Computed values

formula & symmetry & case & functional & result \\
\hline
CsRb2YBr6 & P21/c & - & r2SCAN+rVV10 & heat of formation -2.09 eV per atom \\
In$_2$AuMg & Cmcm, #63 & - & r2SCAN & atomic volume 21.9 Å³ per atom \\
Mg2IrPt & Fm-3m & 193Ir Mössbauer spectrum & r2SCAN & Ir IS vs. Ir metal -0.44 mm/s; quadrupole splitting (QS) at the Ir site 0.00 mm/s \\
Ga$_3$Cu$_4$Mg$_2$ & Cmce, #64 & - & r2SCAN & reflectance (λ = 450 nm) 67 %; reflectance (λ = 550 nm) 65 %; reflectance (λ = 633 nm) 73 %; reflectance (λ = 650 nm) 74 % \\